DFT results

Within r²SCAN, a neutral silicon-on-carbon antisite defect (SiC) (site 2 of 8) in TaSi7C8 (Cm) (32-atom cell, μi = μi(pure element)) is found to have a formation energy of 4.19 eV.

A neutral aluminum-on-molybdenum antisite defect (AlMo) in MoIr5Al4 (P4/mmm) (40-atom cell, μi = μi(pure element)) was studied in PET-OMat-S (machine-learned potential), where its formation energy equals -0.11 eV.

Within GGA-PBEsol, a neutral phosphorus vacancy (VP) (site 2 of 5) in In3Al3P5As (P1) (24-atom cell, μi = μi(pure element)) is found to have a formation energy of 2.86 eV.

Within BLYP, a neutral gold vacancy (VAu) in Ni2AuInSb (P3m1) (45-atom cell, μi = μi(pure element)) (remark: doubtful: it includes the strain energy of another functional's geometry) is found to have a formation energy of -0.36 eV.

A neutral titanium vacancy (VTi) in Ti2CSb (R-3m) (28-atom cell, μi = μi(pure element)) was studied in r²SCAN, where its formation energy equals 2.91 eV.

A neutral gallium vacancy (VGa) (site 2 of 3) in InGa6P7 (P1) (28-atom cell, μi = μi(pure element)) was studied in GGA-PBEsol (remark: doubtful), where its formation energy equals 4.21 eV.

Within r²SCAN, a neutral tin self-interstitial (Sn(i)) in ZrSn2O6 (P-31m) (27-atom cell, μi = μi(pure element)) is found to have a formation energy of 6.22 eV.

A neutral nitrogen vacancy (VN) (site 1 of 2) in Zr4AlN3 (P63/mmc) (48-atom cell, μi = μi(pure element)) was studied in r²SCAN, where its formation energy equals 3.75 eV.

A neutral Ge-on-Cu antisite (4-fold site) in Y2Cu3GaGe4 (P-4m2) (30-atom cell, from the pure elements) was studied in BEEF-vdW (remark: doubtful: it includes the strain energy of another functional's geometry), where its formation energy equals 2.13 eV.

Within r²SCAN, a neutral oxygen interstitial (O(i)) in Mg3RhCu2 (P-3m1) (36-atom cell, μi = μi(pure element)) is found to have a formation energy of -3.20 eV.

Within LDA, a neutral indium-on-silver antisite defect (InAg) (site 2 of 5) in Ag14InSn (P4/mmm) (32-atom cell, μi = μi(pure element)) (remark: doubtful: it includes the strain energy of another functional's geometry) is found to have a formation energy of -0.42 eV.

Within GGA-PBEsol, a neutral Au vacancy (next to 5 In and 3 Sn) in Au4In4Sn3Sb (P1) (36-atom cell, from the pure elements) is found to have a formation energy of 1.00 eV.

A neutral niobium vacancy (VNb) (site 3 of 3) in Nb5TiC6 (C2/m) (36-atom cell, μi = μi(pure element)) was studied in HSE06 (remark: doubtful: it includes the strain energy of another functional's geometry), where its formation energy equals 5.58 eV.

A neutral titanium vacancy (VTi) in Ti2NbB4 (Immm) (35-atom cell, μi = μi(pure element)) was studied in N12 (remark: doubtful: it includes the strain energy of another functional's geometry), where its formation energy equals 5.74 eV.

Within r²SCAN, a neutral Bi-on-Se antisite in Bi4Se2S (R-3m) (28-atom cell, from the pure elements) (remark: doubtful: it includes the strain energy of another functional's geometry) is found to have a formation energy of 1.03 eV.

Within vdW-DF3-opt1, a neutral selenium vacancy (VSe) (next to 5 Pb and 1 Sn) in Pb5Sn2Se7 (P-1) (28-atom cell, μi = μi(pure element)) (remark: doubtful: it includes the strain energy of another functional's geometry) is found to have a formation energy of 2.27 eV.